Calculated properties

With HSE12, we obtain for a (010)-oriented surface of AuSbS2 (P-1) (11.6 Å slab) a calculated lowest direct bandgap of 1.828 eV.

Calculations on half-Heusler PtTiGe with vdW-DF3-opt2 yield an isotropic aggregate V_P of 4.901 km/s, a shear sound speed (polycrystalline) of 2.450 km/s and a Debye temperature Θ_D from the average sound velocity of 315.1 K.

With PET-OMAD-S (machine-learned potential), we obtain for PbSr3NaB3N6 (R-3m) a modulus of rigidity (Hill average) of 44.49 GPa, an isotropic Young's modulus in the Voigt–Reuss–Hill (VRH) scheme of 111.5 GPa, an ω_max(Γ) of the simulation cell of 1676 1/cm, a Poisson's ratio (Hill) of 0.253, an isotropic aggregate V_P of 5.284 km/s and a shear sound speed (polycrystalline) of 3.039 km/s.

With EV93, we obtain for a (001)-oriented surface of intermetallic Ca2In2Bi3 (C2/m) (10.5 Å slab) an electronic density of states near the Fermi level (within about 0.2 eV) of 0.405 states/eV per atom.

Calculations on B2InP2As (Pmm2) with PBEsol yield a calculated E_g of 0.00 eV.

Calculations on substitutional gallium on the tin site in hexagonal SnTi3 (1/6 substitution) with HSE06 yield an energy of substitution of -0.07 eV.

With r²SCAN, we obtain for the (0001) surface of Sc4IrCo2 (R-3m) (14.2 Å film) a ⟨d_NN⟩ of 2.661 Å, a film thickness (nucleus to nucleus) of 12.51 Å and a shortest nearest-neighbor distance of 2.654 Å.

Calculations on a (100)-oriented surface of CdK2GeSe4 (I-4) (11.3 Å slab) with HISS yield an electron affinity of 3.39 eV.

With PBEsol, we obtain for a neutral copper monovacancy in intermetallic Sr3Cu2Sn7 (P2/m) (periodic cell with 24 atoms) an electronic density of states near the Fermi level (within about 0.4 eV) of 0.434 states/eV per atom.

Calculations on AuAsTe (C2/m) with r²SCAN+rVV10 yield an electronic density of states near the Fermi level (within about 0.2 eV) of 0.282 states/eV per atom.

Calculations on a neutral aluminum monovacancy (next to 8 Al and 4 Mo) in intermetallic TiMoAl4 (I-4m2) (48-atom supercell, elemental reference states) with PBEsol (remark: doubtful: it relaxed to a cell whose proportions differ from the given one's by over 8%) yield an energy of formation of 1.50 eV.

With r²SCAN, we obtain for a (110)-oriented surface of intermetallic ZrNb4Mn5 (P4/mmm) (6.5 Å slab) a magnetization M of 0.81 μ_B/atom.

With PBEsol+SOC, we obtain for a neutral cerium monovacancy in cerium copper germanide CeCuGe (P63/mmc) (periodic cell with 24 atoms) an electronic density of states near the Fermi level (within about 0.4 eV) of 2.617 states/eV per atom, a total spin moment m_s of the cell of 3.684 μB, a largest atomic spin magnetic moment of 0.537 μB and a maximum absolute local orbital moment of 0.525 μB.

With PBEsol, we obtain for a neutral Sc vacancy (5-fold site) in Sc7As2Te2 (Imm2) (33-atom cell) (remark: doubtful: the average over energy may be far from the value at the Fermi level itself, and can even change the other way) an electronic density of states near the Fermi level (within about 0.4 eV) of 1.022 states/eV per atom.

Calculations on a (001)-oriented surface of zirconium titanium vanadium nitride ZrTi2V2N5 (I4/mmm) (10.6 Å slab) with optB88-vdW yield an electronic density of states near the Fermi level (within about 0.2 eV) of 0.682 states/eV per atom.

Calculations on the lanthanum copper oxide LaCuO3 (R-3c) with PBEsol+DMFT yield a max. long-lived d moment (PM state) of 0.103 μB and a largest equal-time local magnetic moment of any d shell of 0.941 μB.

With MACE-MPA-0 (machine-learned potential), we obtain for SnGaInPt3La3 (Pm) a modulus of rigidity (Hill average) of 36.40 GPa, an isotropic Young's modulus in the Voigt–Reuss–Hill (VRH) scheme of 95.97 GPa, an ω_max(Γ) of the simulation cell of 154.0 1/cm, an energy of mixing ΔE_mix (reference states: La3Pt3InSn2 and La3Pt3InGa2, both in space group Amm2) of 0.555 meV atom⁻¹, a Poisson's ratio (Hill) of 0.318 and an isotropic aggregate V_P of 3.654 km/s.

With r²SCAN, we obtain for a (110)-oriented surface of barium indium arsenide Ba3In2As4 (C2/m) (12.5 Å slab) a calculated lowest direct bandgap of 0.994 eV.

With PBEsol, we obtain for a neutral silicon-on-titanium antisite defect (site 1 of 3) in Ti3SiO8 (Pm) (24-atom supercell, elemental reference states) an energy of formation of 1.12 eV.

Calculations on RbAlO2 (I-42d) with SevenNet-l3i5 (machine-learned potential) yield a modulus of rigidity (Hill average) of 28.25 GPa, an isotropic Young's modulus in the Voigt–Reuss–Hill (VRH) scheme of 74.75 GPa, an elastic constant C11 of 146.8 GPa, an elastic constant C12 of 17.84 GPa, an elastic constant C13 of 54.89 GPa and an elastic constant C33 of 88.38 GPa.

Calculations on substitutional nitrogen on the carbon site (next to 6 Zr) in hafnium zirconium aluminum carbide HfZr3Al2C2 (P3m1) (1/8 substitution) with r²SCAN+SOC yield an electronic density of states near the Fermi level (within about 0.4 eV) of 0.323 states/eV per atom.

Calculations on intermetallic FeRuCoNi (Fmmm) with HISS yield a magnetization M of 1.89 μ_B/atom.

Calculations on Ba2SrCaTe4 (P2/m) with PET-MAD-S 1.6 (machine-learned potential) yield an average volume per atom of 39.2 Å³/atom.

With PBEsol, we obtain for intermetallic Ta2Co3Cu3 (Cm) a Debye temperature Θ_D from the average sound velocity of 388.5 K.

With PBEsol, we obtain for a (10-10)-oriented surface of platinum telluride PtTe (P63/mmc) (7.3 Å slab) an electronic density of states near the Fermi level (within about 0.2 eV) of 0.551 states/eV per atom.

With PBEsol, we obtain for substitutional carbon on the oxygen site (site 1 of 4) in orthorhombic lanthanum tantalate (x_C = 12.5%) (remark: doubtful) a calculated largest E_g near the Fermi energy of 0.836 eV.

Calculations on a (11-20)-oriented surface of Ga5N2P2Sb (R3m) (7.3 Å slab) with r²SCAN+SOC yield a calculated lowest direct bandgap of 0.334 eV.

With rev-vdW-DF2, we obtain for intermetallic AgAuPdSn (F-43m) (remark: doubtful: it includes the strain energy of another functional's geometry) a formation enthalpy of -0.22 eV atom⁻¹.

With PBEsol, we obtain for substitutional tin on the nickel site in nickel aluminate (I41/amd) (1/4 substitution) an energy of substitution of -0.27 eV.

Calculations on Ti2PdCu2Zn2 (R-3m) with r²SCAN yield an elastic constant C13 of 73.14 GPa, an elastic constant C33 of 224.7 GPa, an elastic constant C44 of 43.13 GPa, a largest atomic spin magnetic moment of 0.484 μB, a Poisson's ratio (Hill) of 0.343 and an isotropic aggregate V_P of 5.106 km/s.

Calculations on a (100)-oriented surface of strontium tin sulfide SrSnS2 (Pmn21) (4.1 Å slab) with HISS yield a calculated lowest direct bandgap of 2.958 eV.

With PBEsol, we obtain for Cd4ZnSe2S3 (C2) an average volume per atom of 24.9 Å³/atom.